First-principles data

(100) surface of molybdenum, initially bare, with 7.6 fluorine atoms added per square nanometer, recoil ejection of MoF from the surface, kick along the outward normal to the group MoF as a whole with ligands that it shared with its neighbours, which has 8 Mo-Mo and 1 F-Mo bonds to the surface and whose Mo lies 1.60 Å below the highest atom, 0.79 nm² cell at 0 K, one trajectory after a recoil of 7.767 eV / r2SCAN molecular dynamics / force pulling the MoF back (at 15.51 fs) 4.41 eV/Å / force pulling the MoF back (at 32.62 fs) 2.76 eV/Å / force pulling the MoF back (at 51.42 fs) 2.17 eV/Å / force pulling the MoF back (at 73.06 fs) 1.70 eV/Å / force pulling the MoF back (at 102.48 fs) 1.29 eV/Å / force pulling the MoF back (at 134.8 fs) 0.93 eV/Å